DFT results

| crystal | space group | case | functional | remark | result |
|---|---|---|---|---|---|
| monoclinic ReMoVSe5Te | Cm | - | r²SCAN+D3(BJ) | doubtful | electron effective mass 2.16 electron masses |
| (1 0 0) tetragonal Pb4SnSSe4 surface | I4/m | 4.8-Å-thick slab | HSE06 | - | calculated band gap 0.80 eV |
| Hf2NiAsP | P63/mmc | (10-10) surface, 13.0 Å film | r²SCAN+rVV10 | - | work function 3.96 eV |
| orthorhombic CaVCrB6 | Imm2 | - | OFR2 | - | density of states within about 0.4 eV of the Fermi level 0.383 states/eV per atom; energy of mixing from CaCr2B6 and CaV2B6 in the Immm structure 2.877 meV/atom |
| (11-20) rhombohedral LaFe2Si surface | R-3m | 8.1-Å-thick slab | HSE06 | - | calculated band gap 0.00 eV |
| Ni2B | I4/mcm | Fe substituting for Ni, 1 in 16 | r²SCAN | - | lattice constant a 4.945 Å; lattice constant c 4.212 Å; mean distance from the doped site to its 15 nearest neighbours 2.459 Å; change in volume per atom 0.673 % |
| tetragonal NbRh8 | I4/mmm | - | MACE-MPA-0 (machine-learned potential) | - | volume 14.5 Å³ per atom |
| hexagonal Hf2ZrMo3N6 | P-62m | - | vdW-DF-C09 | doubtful: it includes the strain energy of another functional's geometry | formation energy -1.39 eV per atom |
| (0 1 0) monoclinic In2ZrF6 surface | C2/m | 11.6-Å-thick slab | PBEsol | - | surface energy 0.13 J/m² |
| (11-20) hexagonal LuPtP surface | P-6m2 | 10.1-Å-thick slab | HSE12s+SOC | - | work function 4.29 eV |
| HfZrMoZn | F-43m | - | PET-OMAD-S (machine-learned potential) | - | volume 17.7 Å³ per atom |
| (1 0 1) tetragonal IrRh2Al3 surface | P4/mmm | 11.3-Å-thick slab | OFR2 | - | density of states within about 0.2 eV of the Fermi level 0.301 states/eV per atom |